bare β-Mo2N(001), reaction SiMe3(NMe2) → C5H14NSi* + H* (by C-H scission, on the surface's metal atoms; SiMe3(NMe2) = (dimethylamino)trimethylsilane), simulation cell cross-section 1.44 nm²; RPBE//r2SCAN+rVV10 (remark: r2SCAN+rVV10 missed its lab check on barriers; its electronic state is in doubt; r2SCAN+rVV10's magnetism here may be an artefact; the slab has a lower form); activation energy from the adsorbed state 0.69 eV; ΔE‡ relative to the separated reactants 1.21 eV
TiN(111), with a full layer of O in the places of the next N, and H on one O in three, reaction O-H* + Hf(MeCp)2Me(OMe) → O-Hf(MeCp)2(OMe)* + CH4 (Hf(MeCp)2Me(OMe) = methoxo(methyl)bis(methylcyclopentadienyl)hafnium), 1.62 nm² cell; r2SCAN+rVV10 (remark: this method missed its lab check on barriers; a lower path may exist); activation energy from the adsorbed state 1.03 eV; ΔE‡ relative to the separated reactants -0.27 eV
silicon (100)-(2×1) surface in which every dimer carries one OH group and one hydrogen atom (OH always on the same side of the row), reaction Si-H* + Hf(NEtMe)4 → Si-Hf(NEtMe)3* + HNEtMe (Hf(NEtMe)4 = tetrakis(ethylmethylamido)hafnium), simulation cell cross-section 1.18 nm²; rev-vdW-DF2//r2SCAN+rVV10 (remark: r2SCAN+rVV10 missed its lab check on barriers; crowded by its periodic images); activation energy from the adsorbed state 0.98 eV; ΔE‡ relative to the separated reactants -0.16 eV
β-Si3N4(0001) with 6.0 OH and 6.0 NH per nm², carrying the product of O-H* + Ru(cymene)(chd) → O-Ru(cymene)(chd·H)*, reaction Ru(cymene)(chd·H)* + H2 → Ru(chd·H)(H2)* + cymene, simulation cell cross-section 1.50 nm²; rev-vdW-DF2//r2SCAN+rVV10 (remark: not checked against measurements; a lower path may exist; from a constrained structure, not a true saddle; the slab has a lower form); activation energy from the adsorbed state 1.63 eV; ΔE‡ relative to the separated reactants 1.54 eV
(101) surface of α-cristobalite SiO2 with 4.9 Si–H bonds per nm², reaction Ru(PhEt)(Et-chd) → Ru(PhEt)* + Et-chd (with further changes of bonds; Ru(PhEt)(Et-chd) = (1-ethyl-1,4-cyclohexadiene)(ethylbenzene)ruthenium), simulation cell cross-section 1.63 nm²; optB88-vdW//r2SCAN+rVV10 (remark: r2SCAN+rVV10 missed its lab check on barriers; a lower path may exist; from a constrained structure, not a true saddle); activation energy from the adsorbed state 1.55 eV; ΔE‡ relative to the separated reactants 0.64 eV
bare Co(0001) surface, reaction Si(nPr)(OMe)3 → Si(nPr)(OMe)2* + OMe* (Si(nPr)(OMe)3 = trimethoxy(propyl)silane), simulation cell cross-section 1.47 nm²; optB88-vdW//r2SCAN+rVV10 (remark: r2SCAN+rVV10 missed its lab check on barriers; a higher saddle may lie on the way; a lower path may exist); activation energy from the adsorbed state 1.02 eV; ΔE‡ relative to the separated reactants -0.32 eV
amorphous MoO3 with 4.1 OH per nm² (a model of molybdenum's native oxide), carrying the product of Ru(dmbd)(CO)3 → Ru(dmbd)(CO)2* + CO, reaction Ru(dmbd)(CO)2* + H2 → Ru(dmbd)(CO)(H2)* + CO, simulation cell cross-section 1.46 nm²; rev-vdW-DF2//r2SCAN+rVV10 (remark: not checked against measurements; from a constrained structure, not a true saddle; its electronic state is in doubt; one patch of a glass that a learned potential made; the precursor's own reaction is doubtful); activation energy from the adsorbed state 1.09 eV; ΔE‡ relative to the separated reactants 1.24 eV
amorphous HfO2 with 6.7 OH per 100 Å² of surface, reaction [C2H5O]* + Hf(NEtMe)4 → NEtMe* + [C2H5O]Hf(NEtMe)3 (Hf(NEtMe)4 = tetrakis(ethylmethylamido)hafnium) at a full inhibitor layer of ethanol (bound by EtOH + OH* → C2H5O* + H2O; 5.9 per nm²), simulation cell cross-section 1.19 nm²; rev-vdW-DF2//r2SCAN+rVV10 (remark: not checked against measurements; crowded by its periodic images; from a constrained structure, not a true saddle; one patch of a glass that a learned potential made); activation energy from the adsorbed state 3.06 eV